First-principles data

Formula & Symmetry & Case & Functional & Remark & Result \\
\hline
SnO2 & P42/mnm & Zn migration by the interstitial mechanism, rutile, charge +2 & HSE06 hybrid DFT & The lowest form's or the saddle's largest moves, in the smaller cell and then in HSE06, add up to over 0.8 Å, so HSE06's value is less sure & energy barrier for migration along [0 0 1] 0.02 eV \\
β-silicon nitride & P6$_3$/m & Ti–Mg complex (Ti$_{Si}$–Mg$_{Si}$) & HSE06 hybrid DFT & some electrons of Mg_Si–Ti_Si(-3) may be the host's own & association energy for Fermi level at the conduction band minimum (positive means attraction) -1.58 eV \\
Ba2GaNbO6 & Fm-3m & Nb vacancy & DD-RSH-CAM & - & E(3+/2+) - E$_{VBM}$ 2.10 eV; E$_{CBM}$ - E(3+/2+) 3.73 eV; E(2−/5−) - E$_{VBM}$ 2.62 eV; E$_{CBM}$ - E(2−/5−) 3.21 eV \\
AsCa$_8$I$_4$P$_3$ & R-3m & O dopant on an I site, 9d site (0.5, 0, 0.5) & r2SCAN+rVV10 with HSE06 band edges & further charges may be stable & E(0/1−) - E$_{VBM}$ 0.62 eV; E$_{CBM}$ - E(0/1−) 1.65 eV \\
Ag$_2$Se$_2$SnTe & Cmc2$_1$ & (110) surface, a half layer of Se termination above Ag, from the bulk band edges & HSE06 hybrid DFT & - & VBM depth below vacuum 5.7 eV \\
beta-calcium tetraborate & - & - & r2SCAN meta-GGA & - & convex hull distance ΔE$_{hull}$ 6 meV atom⁻¹; cohesive energy of the solid 6.69 eV/atom; mass per unit volume 3.35 g/cm³ \\
ordered CaIn$_{0.5}$Ga$_{0.5}$N & P4mm & (110) surface, Ca$_2$InGaN$_2$ termination above Ca$_2$InGaN$_2$ & r2SCAN meta-GGA & - & scalar surface stress ½ Tr f (positive if tensile) 1.7 N/m \\
2H-tungsten disulfide & - & H–Mo complex (H$_{i}$–Mo$_{W}$) & r2SCAN meta-GGA & - & association energy for Mo$_{W}^{0}$ + H$_{i}^{1+}$ → (Mo$_{W}$-H$_{i}$)$^{1+}$ (positive means attraction) 0.00 eV; association energy for Mo$_{W}^{0}$ + H$_{i}^{0}$ → (Mo$_{W}$-H$_{i}$)$^{0}$ (positive means attraction) 0.19 eV; association energy for Mo$_{W}^{0}$ + H$_{i}^{1-}$ → (Mo$_{W}$-H$_{i}$)$^{1-}$ (positive means attraction) 0.22 eV \\